Relaxed structures from a DFT study of these cases:
- RuO4 adsorbed on a full inhibitor layer of butyltrihydroxysilane (bound by Si(nBu)(OH)3 → SiC4H11O3* + ½ H2; 5.6 per nm²) on bare TiN(100)
- the reaction [C4H10O3Si]H* + RuO4 → [C4H10O3Si]ORuO2(OH)* at a full inhibitor layer of butyltrihydroxysilane (bound by Si(nBu)(OH)3 → SiC4H11O3* + ½ H2; 5.6 per nm²) on bare TiN(100)
- the reaction RuO4 → RuO3* + O* at a full inhibitor layer of butyltrihydroxysilane (bound by Si(nBu)(OH)3 → SiC4H11O3* + ½ H2; 5.6 per nm²) on bare TiN(100)
- RuO4 adsorbed on a full inhibitor layer of butyltrihydroxysilane (bound by Si(nBu)(OH)3 → SiC4H11O3* + ½ H2; 5.6 per nm²), less one molecule per cell, on bare TiN(100)
- the reaction RuO4 → RuO3* + O* at a full inhibitor layer of butyltrihydroxysilane (bound by Si(nBu)(OH)3 → SiC4H11O3* + ½ H2; 5.6 per nm²), less one molecule per cell, on bare TiN(100)

They can include metastable forms and reference structures, such as a clean host or a free molecule. Learned potentials proposed many of the starting structures, and made any amorphous part.

A slab (C40H110N80O34RuSi10Ti80), relaxed in r2SCAN+rVV10 with the first 80 atoms held:
355
Lattice="13.3585 0 0 0 13.3585 0 0 0 32.5" pbc="T T F"
N 0 0 6
N 6.679 0 6
Ti 4.676 0.668 6
Ti 11.355 0.668 6
N 2.672 1.336 6
N 9.351 1.336 6
Ti 0.668 2.004 6
Ti 7.347 2.004 6
N 5.343 2.672 6
N 12.023 2.672 6
Ti 3.34 3.34 6
Ti 10.019 3.34 6
N 1.336 4.008 6
N 8.015 4.008 6
Ti 6.011 4.676 6
Ti 12.691 4.676 6
N 4.008 5.343 6
N 10.687 5.343 6
Ti 2.004 6.011 6
Ti 8.683 6.011 6
N 0 6.679 6
N 6.679 6.679 6
Ti 4.676 7.347 6
Ti 11.355 7.347 6
N 2.672 8.015 6
N 9.351 8.015 6
Ti 0.668 8.683 6
Ti 7.347 8.683 6
N 5.343 9.351 6
N 12.023 9.351 6
Ti 3.34 10.019 6
Ti 10.019 10.019 6
N 1.336 10.687 6
N 8.015 10.687 6
Ti 6.011 11.355 6
Ti 12.691 11.355 6
N 4.008 12.023 6
N 10.687 12.023 6
Ti 2.004 12.691 6
Ti 8.683 12.691 6
Ti 0 0 8.112
Ti 6.679 0 8.112
N 4.676 0.668 8.112
N 11.355 0.668 8.112
Ti 2.672 1.336 8.112
Ti 9.351 1.336 8.112
N 0.668 2.004 8.112
N 7.347 2.004 8.112
Ti 5.343 2.672 8.112
Ti 12.023 2.672 8.112
N 3.34 3.34 8.112
N 10.019 3.34 8.112
Ti 1.336 4.008 8.112
Ti 8.015 4.008 8.112
N 6.011 4.676 8.112
N 12.691 4.676 8.112
Ti 4.008 5.343 8.112
Ti 10.687 5.343 8.112
N 2.004 6.011 8.112
N 8.683 6.011 8.112
Ti 0 6.679 8.112
Ti 6.679 6.679 8.112
N 4.676 7.347 8.112
N 11.355 7.347 8.112
Ti 2.672 8.015 8.112
Ti 9.351 8.015 8.112
N 0.668 8.683 8.112
N 7.347 8.683 8.112
Ti 5.343 9.351 8.112
Ti 12.023 9.351 8.112
N 3.34 10.019 8.112
N 10.019 10.019 8.112
Ti 1.336 10.687 8.112
Ti 8.015 10.687 8.112
N 6.011 11.355 8.112
N 12.691 11.355 8.112
Ti 4.008 12.023 8.112
Ti 10.687 12.023 8.112
N 2.004 12.691 8.112
N 8.683 12.691 8.112
N 0.002 0.001 10.244
Ti 4.675 0.67 10.234
Ti 11.356 0.666 10.219
N 9.353 1.337 10.245
Ti 0.667 2.007 10.234
Ti 7.35 2.001 10.218
N 5.345 2.672 10.243
Ti 3.341 3.338 10.217
Ti 10.019 3.342 10.235
N 1.338 4.009 10.243
Ti 6.011 4.678 10.233
Ti 12.692 4.674 10.218
N 10.689 5.344 10.244
Ti 2.003 6.015 10.234
Ti 8.685 6.009 10.217
N 6.681 6.68 10.242
Ti 4.677 7.346 10.217
Ti 11.354 7.351 10.235
N 2.673 8.017 10.244
Ti 0.67 8.683 10.218
Ti 7.347 8.687 10.234
N 12.024 9.352 10.245
Ti 3.339 10.022 10.234
Ti 10.021 10.018 10.219
N 8.017 10.688 10.245
Ti 6.014 11.353 10.219
Ti 12.69 11.358 10.235
N 4.01 12.024 10.244
Ti 2.005 12.689 10.218
Ti 8.683 12.693 10.235
N 6.679 0 10.263
N 2.671 1.336 10.263
N 12.022 2.671 10.263
N 8.015 4.007 10.262
N 4.007 5.343 10.262
N 0 6.68 10.262
N 9.351 8.015 10.263
N 5.343 9.351 10.263
N 1.335 10.687 10.264
N 10.686 12.023 10.264
Ti 0 0.003 12.328
N 4.669 0.68 12.321
N 11.362 0.656 12.276
Ti 9.352 1.338 12.329
N 0.661 2.017 12.322
N 7.355 1.991 12.275
Ti 5.343 2.674 12.325
N 3.346 3.327 12.274
N 10.013 3.351 12.323
Ti 1.336 4.011 12.326
N 6.004 4.687 12.32
N 12.698 4.663 12.275
Ti 10.688 5.345 12.327
N 1.997 6.024 12.32
N 8.69 5.998 12.273
Ti 6.678 6.681 12.323
N 4.682 7.335 12.273
N 11.348 7.36 12.322
Ti 2.673 8.019 12.327
N 0.675 8.672 12.276
N 7.34 8.695 12.321
Ti 12.023 9.355 12.33
N 3.333 10.032 12.322
N 10.026 10.007 12.277
Ti 8.016 10.689 12.33
N 6.019 11.343 12.276
N 12.684 11.368 12.323
Ti 4.008 12.026 12.327
N 2.011 12.679 12.275
N 8.677 12.702 12.323
Ti 6.685 0.003 12.43
Ti 2.676 1.339 12.426
Ti 12.027 2.674 12.428
Ti 8.02 4.01 12.425
Ti 4.011 5.346 12.422
Ti 0.005 6.684 12.424
Ti 9.355 8.017 12.425
Ti 5.349 9.354 12.427
Ti 1.34 10.69 12.43
Ti 10.69 12.025 12.433
O 0.173 0.073 14.409
O 2.531 1.253 14.382
O 9.53 1.399 14.415
O 11.883 2.586 14.385
O 5.514 2.736 14.402
O 7.873 3.918 14.381
O 1.508 4.08 14.406
O 3.865 5.261 14.38
O 10.865 5.412 14.406
O 13.22 6.601 14.38
O 6.843 6.742 14.397
O 9.206 7.92 14.379
O 2.848 8.087 14.407
O 5.204 9.269 14.383
O 12.197 9.428 14.413
O 1.193 10.611 14.386
O 8.19 10.756 14.417
O 10.542 11.943 14.387
O 4.184 12.091 14.407
O 6.544 13.275 14.385
H 5.118 1.961 14.95
H 6.448 5.966 14.943
H 9.136 0.628 14.963
H 1.113 3.305 14.954
H 10.468 4.638 14.955
H 2.45 7.313 14.954
H 11.799 8.654 14.958
H 7.799 9.977 14.957
H 3.787 11.319 14.954
H 13.132 12.661 14.959
H 3.679 1.048 15.224
H 13.032 2.392 15.227
H 9.025 3.721 15.224
H 5.01 5.052 15.219
H 1.008 6.401 15.225
H 10.355 7.731 15.221
H 6.356 9.055 15.229
H 2.344 10.405 15.233
H 11.694 11.75 15.241
Si 1.281 0.876 15.343
Si 10.635 2.208 15.349
Si 6.621 3.538 15.337
Si 2.615 4.884 15.339
Si 11.969 6.222 15.338
Si 7.955 7.534 15.335
Si 3.954 8.891 15.342
Si 13.302 10.235 15.349
Si 5.292 12.894 15.342
H 7.697 13.074 15.25
Si 9.299 11.557 15.355
O 4.547 0.936 15.766
O 0.542 2.28 15.768
O 9.892 3.613 15.766
O 5.877 4.938 15.761
O 1.875 6.286 15.767
O 11.222 7.621 15.764
O 7.22 8.935 15.77
O 3.212 10.291 15.772
O 12.561 11.637 15.779
O 8.56 12.959 15.791
H 8.713 5.561 16.534
H 10.098 9.609 16.547
H 7.425 1.604 16.582
H 3.394 2.942 16.583
H 12.738 4.285 16.603
H 4.739 6.947 16.577
H 0.753 8.304 16.582
H 6.05 10.943 16.571
H 2.048 12.292 16.594
H 11.388 0.283 16.671
C 8.453 6.582 16.836
C 11.142 1.328 16.894
C 7.126 2.622 16.859
C 3.122 3.968 16.86
C 12.479 5.318 16.864
C 4.463 7.97 16.861
C 0.457 9.32 16.869
C 9.805 10.618 16.861
C 5.795 11.97 16.859
C 1.789 13.322 16.865
H 2.742 0.414 17.167
H 12.1 1.781 17.175
H 8.056 3.098 17.188
H 4.066 4.425 17.178
H 0.07 5.772 17.169
H 9.402 7.019 17.162
H 5.406 8.428 17.181
H 1.389 9.795 17.196
H 10.735 11.075 17.217
H 6.747 12.409 17.178
H 7.844 10.206 17.714
H 5.219 2.111 17.769
H 1.216 3.497 17.791
H 10.588 4.855 17.824
H 6.551 6.084 17.758
H 2.558 7.491 17.788
H 11.91 8.813 17.786
H 3.886 11.517 17.794
H 13.264 12.851 17.845
H 9.285 0.863 17.918
C 7.501 6.545 18.038
C 8.832 10.529 18.045
C 10.211 1.41 18.111
C 6.165 2.578 18.053
C 2.172 3.951 18.064
C 11.537 5.335 18.073
C 3.513 7.942 18.064
C 12.863 9.265 18.07
C 4.85 11.953 18.067
C 0.86 13.326 18.085
H 9.926 2.455 18.281
H 11.303 6.371 18.342
H 0.63 1.001 18.368
H 5.925 3.602 18.365
H 1.952 4.98 18.37
H 7.27 7.568 18.354
H 3.294 8.968 18.381
H 12.636 10.283 18.411
H 4.647 12.982 18.386
H 8.707 11.525 18.487
H 9.476 8.576 18.658
H 7.046 0.811 18.895
H 3.024 2.173 18.906
H 8.383 4.772 18.863
H 4.367 6.155 18.886
H 0.376 7.47 18.854
H 5.681 10.154 18.881
H 12.429 3.607 18.97
H 1.747 11.583 18.962
C 9.344 9.567 19.111
C 6.773 1.821 19.229
C 2.775 3.189 19.238
C 8.109 5.778 19.207
C 4.118 7.168 19.23
C 0.116 8.472 19.22
C 5.449 11.169 19.229
H 11.17 13.185 19.215
C 12.163 4.629 19.27
C 1.503 12.61 19.267
C 10.878 0.87 19.372
H 10.336 9.89 19.432
H 11.811 1.422 19.539
H 7.714 2.303 19.512
H 3.729 3.653 19.513
H 13.11 5.121 19.521
H 9.05 6.258 19.498
H 5.072 7.629 19.509
H 1.064 8.938 19.509
H 6.411 11.613 19.505
H 2.463 13.088 19.491
H 7.45 9.067 20.059
H 4.921 1.229 20.198
H 0.919 2.633 20.218
H 6.256 5.173 20.163
H 2.263 6.601 20.207
H 11.624 7.869 20.183
H 3.596 10.615 20.219
H 10.317 4.096 20.272
C 8.435 9.461 20.325
H 13.05 12.064 20.334
C 5.863 1.727 20.444
C 7.196 5.669 20.419
C 12.57 8.357 20.437
C 1.869 3.118 20.458
C 11.268 4.583 20.498
C 3.214 7.082 20.451
C 4.551 11.091 20.455
C 0.637 12.578 20.516
H 9.144 0.294 20.553
C 10.002 0.968 20.613
H 9.624 1.983 20.753
H 5.618 2.718 20.833
H 1.643 4.115 20.842
H 6.95 6.655 20.819
H 2.988 8.074 20.848
H 12.327 9.342 20.84
H 8.28 10.439 20.787
H 4.333 12.086 20.85
H 0.399 0.229 20.86
H 11.047 5.587 20.867
H 8.864 8.803 21.085
O 10.942 11.377 21.076
H 6.339 1.163 21.248
H 7.669 5.096 21.218
H 3.685 6.505 21.249
H 13.042 7.776 21.232
H 2.337 2.549 21.264
H 11.74 4.027 21.311
H 5.025 10.516 21.252
H 1.142 12.063 21.336
H 10.567 0.706 21.509
Ru 10.619 11.266 22.747
O 9.011 11.721 23.039
O 10.866 9.662 23.24
O 11.673 12.3 23.58

A slab (C40H110N80O34RuSi10Ti80), relaxed in r2SCAN+rVV10 with the first 80 atoms held:
355
Lattice="13.3585 0 0 0 13.3585 0 0 0 32.5" pbc="T T F"
N 0 0 6
N 6.679 0 6
Ti 4.676 0.668 6
Ti 11.355 0.668 6
N 2.672 1.336 6
N 9.351 1.336 6
Ti 0.668 2.004 6
Ti 7.347 2.004 6
N 5.343 2.672 6
N 12.023 2.672 6
Ti 3.34 3.34 6
Ti 10.019 3.34 6
N 1.336 4.008 6
N 8.015 4.008 6
Ti 6.011 4.676 6
Ti 12.691 4.676 6
N 4.008 5.343 6
N 10.687 5.343 6
Ti 2.004 6.011 6
Ti 8.683 6.011 6
N 0 6.679 6
N 6.679 6.679 6
Ti 4.676 7.347 6
Ti 11.355 7.347 6
N 2.672 8.015 6
N 9.351 8.015 6
Ti 0.668 8.683 6
Ti 7.347 8.683 6
N 5.343 9.351 6
N 12.023 9.351 6
Ti 3.34 10.019 6
Ti 10.019 10.019 6
N 1.336 10.687 6
N 8.015 10.687 6
Ti 6.011 11.355 6
Ti 12.691 11.355 6
N 4.008 12.023 6
N 10.687 12.023 6
Ti 2.004 12.691 6
Ti 8.683 12.691 6
Ti 0 0 8.112
Ti 6.679 0 8.112
N 4.676 0.668 8.112
N 11.355 0.668 8.112
Ti 2.672 1.336 8.112
Ti 9.351 1.336 8.112
N 0.668 2.004 8.112
N 7.347 2.004 8.112
Ti 5.343 2.672 8.112
Ti 12.023 2.672 8.112
N 3.34 3.34 8.112
N 10.019 3.34 8.112
Ti 1.336 4.008 8.112
Ti 8.015 4.008 8.112
N 6.011 4.676 8.112
N 12.691 4.676 8.112
Ti 4.008 5.343 8.112
Ti 10.687 5.343 8.112
N 2.004 6.011 8.112
N 8.683 6.011 8.112
Ti 0 6.679 8.112
Ti 6.679 6.679 8.112
N 4.676 7.347 8.112
N 11.355 7.347 8.112
Ti 2.672 8.015 8.112
Ti 9.351 8.015 8.112
N 0.668 8.683 8.112
N 7.347 8.683 8.112
Ti 5.343 9.351 8.112
Ti 12.023 9.351 8.112
N 3.34 10.019 8.112
N 10.019 10.019 8.112
Ti 1.336 10.687 8.112
Ti 8.015 10.687 8.112
N 6.011 11.355 8.112
N 12.691 11.355 8.112
Ti 4.008 12.023 8.112
Ti 10.687 12.023 8.112
N 2.004 12.691 8.112
N 8.683 12.691 8.112
N 0.002 0.001 10.24
Ti 4.675 0.672 10.234
Ti 11.357 0.667 10.217
N 9.353 1.337 10.244
Ti 0.669 2.008 10.233
Ti 7.349 2.002 10.22
N 5.346 2.673 10.245
Ti 3.342 3.339 10.22
Ti 10.018 3.342 10.234
N 1.339 4.009 10.246
Ti 6.011 4.678 10.236
Ti 12.694 4.673 10.219
N 10.689 5.344 10.242
Ti 2.005 6.014 10.235
Ti 8.684 6.009 10.218
N 6.681 6.68 10.243
Ti 4.677 7.345 10.219
Ti 11.354 7.349 10.234
N 2.674 8.017 10.243
Ti 0.67 8.681 10.218
Ti 7.346 8.686 10.233
N 12.024 9.351 10.242
Ti 3.339 10.022 10.234
Ti 10.02 10.017 10.217
N 8.016 10.688 10.242
Ti 6.013 11.355 10.218
Ti 12.69 11.356 10.233
N 4.01 12.025 10.243
Ti 2.006 12.689 10.217
Ti 8.681 12.694 10.233
N 6.678 0.001 10.264
N 2.672 1.337 10.264
N 12.023 2.672 10.262
N 8.015 4.007 10.264
N 4.008 5.344 10.265
N 0 6.679 10.263
N 9.35 8.014 10.262
N 5.343 9.352 10.263
N 1.335 10.687 10.263
N 10.685 12.022 10.261
Ti 13.357 0.003 12.319
N 4.669 0.681 12.32
N 11.363 0.656 12.272
Ti 9.356 1.338 12.326
N 0.664 2.017 12.32
N 7.355 1.991 12.279
Ti 5.343 2.675 12.328
N 3.348 3.329 12.28
N 10.014 3.35 12.322
Ti 1.343 4.011 12.332
N 6.006 4.687 12.326
N 12.699 4.663 12.275
Ti 10.685 5.344 12.323
N 1.999 6.024 12.325
N 8.69 5.998 12.276
Ti 6.681 6.682 12.326
N 4.683 7.337 12.277
N 11.347 7.357 12.321
Ti 2.673 8.02 12.326
N 0.675 8.671 12.275
N 7.34 8.695 12.321
Ti 12.023 9.351 12.324
N 3.332 10.033 12.321
N 10.024 10.006 12.274
Ti 8.013 10.69 12.324
N 6.018 11.346 12.276
N 12.681 11.366 12.32
Ti 4.009 12.027 12.326
N 2.01 12.679 12.274
N 8.673 12.703 12.32
Ti 6.682 0.005 12.435
Ti 2.676 1.338 12.431
Ti 12.032 2.676 12.429
Ti 8.019 4.007 12.433
Ti 4.013 5.348 12.434
Ti 0.004 6.679 12.427
Ti 9.355 8.019 12.427
Ti 5.348 9.355 12.427
Ti 1.339 10.691 12.431
Ti 10.687 12.022 12.421
O 0.163 0.077 14.392
O 2.532 1.247 14.385
O 9.553 1.388 14.41
O 11.903 2.591 14.381
O 5.509 2.735 14.424
O 7.879 3.907 14.387
O 1.533 4.079 14.426
O 3.876 5.272 14.393
O 10.851 5.396 14.406
O 13.213 6.582 14.38
O 6.856 6.748 14.409
O 9.21 7.935 14.382
O 2.849 8.098 14.407
O 5.205 9.281 14.381
O 12.199 9.402 14.404
O 1.185 10.613 14.382
O 8.171 10.76 14.408
O 10.521 11.935 14.372
O 4.183 12.103 14.406
O 6.525 13.296 14.392
H 10.465 4.618 14.949
H 13.109 12.664 14.927
H 9.141 0.624 14.957
H 5.103 1.977 14.974
H 1.146 3.301 14.971
H 6.466 5.971 14.955
H 2.447 7.327 14.958
H 11.805 8.627 14.95
H 7.781 9.982 14.953
H 3.778 11.331 14.951
H 13.062 2.396 15.241
H 9.038 3.685 15.238
H 5.028 5.062 15.232
H 1.004 6.409 15.222
H 10.36 7.719 15.222
H 6.352 9.067 15.231
H 2.334 10.424 15.235
H 11.658 11.724 15.188
H 7.68 13.088 15.234
Si 1.281 0.859 15.337
H 3.667 1.049 15.27
Si 10.664 2.187 15.344
Si 6.629 3.537 15.349
Si 11.963 6.197 15.338
Si 7.962 7.553 15.343
Si 3.951 8.91 15.338
Si 13.292 10.226 15.338
Si 9.279 11.559 15.345
Si 2.626 4.904 15.359
Si 5.279 12.905 15.355
O 12.524 11.618 15.738
O 4.522 0.929 15.819
O 0.566 2.272 15.782
O 9.903 3.577 15.777
O 5.896 4.944 15.772
O 1.873 6.307 15.765
O 11.224 7.598 15.764
O 7.218 8.952 15.773
O 3.206 10.309 15.765
O 8.546 12.964 15.774
H 11.48 0.243 16.577
H 7.418 1.6 16.595
H 12.782 4.262 16.571
H 8.738 5.608 16.583
H 4.711 6.978 16.621
H 0.806 8.329 16.568
H 10.056 9.612 16.582
H 6.1 10.963 16.584
H 3.337 2.996 16.738
H 2.449 12.512 16.669
C 1.613 13.196 16.837
C 11.201 1.266 16.856
C 7.137 2.623 16.872
C 3.139 4.058 16.924
C 12.471 5.274 16.853
C 8.47 6.634 16.862
C 4.466 8.017 16.869
C 0.455 9.326 16.862
C 9.797 10.641 16.861
C 5.802 11.979 16.866
H 0.729 12.556 16.917
H 12.142 1.731 17.172
H 8.077 3.085 17.194
H 4.119 4.484 17.167
H 0.034 5.761 17.19
H 9.415 7.088 17.182
H 5.424 8.464 17.158
H 1.356 9.843 17.214
H 10.749 11.09 17.164
H 6.734 12.458 17.189
H 11.902 8.75 17.723
H 9.307 0.772 17.799
H 5.231 2.137 17.796
H 10.569 4.727 17.752
H 6.558 6.18 17.791
H 7.911 10.174 17.835
H 3.925 11.422 17.804
H 2.59 7.571 17.864
H 1.306 3.667 18.013
C 11.502 5.215 18.041
C 12.84 9.206 18.042
C 10.26 1.237 18.065
C 6.184 2.595 18.072
C 7.52 6.618 18.066
C 3.539 8.063 18.088
C 8.87 10.634 18.083
C 4.853 11.935 18.07
C 1.766 0.538 18.191
C 2.236 4.222 18.154
H 2.764 0.981 18.274
H 1.053 1.367 18.275
H 1.952 5.274 18.268
H 11.24 6.234 18.345
H 3.298 9.105 18.331
H 10.027 2.264 18.371
H 5.956 3.621 18.386
H 7.315 7.648 18.383
H 12.593 10.204 18.421
H 8.653 11.667 18.382
H 4.575 12.955 18.357
H 0.416 7.414 18.771
H 7.061 0.823 18.903
H 12.418 3.473 18.895
H 8.353 4.823 18.892
H 9.74 8.868 18.936
H 11.126 12.824 18.928
H 4.465 6.373 19.014
H 5.778 10.213 18.95
C 10.873 0.486 19.242
C 6.79 1.831 19.243
C 12.116 4.476 19.225
C 8.116 5.839 19.233
C 0.082 8.38 19.175
H 2.228 12.076 19.224
H 0.527 12.484 19.228
H 3.288 2.734 19.293
C 4.186 7.395 19.295
C 9.506 9.892 19.255
C 5.494 11.227 19.259
C 1.53 12.912 19.333
C 2.922 3.754 19.435
H 11.827 0.956 19.516
H 7.733 2.308 19.535
H 13.039 4.984 19.52
H 9.074 6.29 19.511
H 5.128 7.906 19.525
H 0.986 8.881 19.538
H 10.467 10.359 19.494
H 6.433 11.733 19.511
H 3.814 4.367 19.607
H 11.609 7.573 20.015
H 4.941 1.213 20.191
H 10.261 3.85 20.165
H 6.259 5.286 20.215
H 9.01 13.302 20.209
H 2.352 6.867 20.321
C 12.484 8.146 20.333
H 7.685 9.359 20.317
H 3.673 10.624 20.281
C 5.869 1.73 20.449
C 11.192 4.358 20.428
C 9.955 0.436 20.454
H 1.135 3.178 20.517
C 7.212 5.767 20.454
C 3.302 7.363 20.531
C 8.643 9.851 20.507
C 4.604 11.158 20.49
C 1.668 0.169 20.715
C 2.021 3.801 20.66
H 12.124 9.092 20.738
H 2.626 0.686 20.83
H 9.718 1.442 20.81
H 5.6 2.719 20.827
H 10.931 5.341 20.827
H 6.989 6.765 20.841
H 4.336 12.156 20.842
H 0.877 0.901 20.899
H 1.68 4.817 20.869
H 3.074 8.371 20.885
H 8.43 10.859 20.872
H 12.963 7.599 21.147
O 12.353 11.483 21.098
H 11.664 3.79 21.233
H 6.34 1.177 21.264
H 7.68 5.197 21.259
H 9.146 9.31 21.31
H 5.105 10.641 21.311
H 10.411 13.251 21.281
H 3.785 6.826 21.35
H 2.541 3.437 21.548
H 1.601 12.77 21.498
Ru 12.297 11.31 22.796
O 11.829 9.722 23.167
O 0.475 11.626 23.442
O 11.164 12.407 23.423
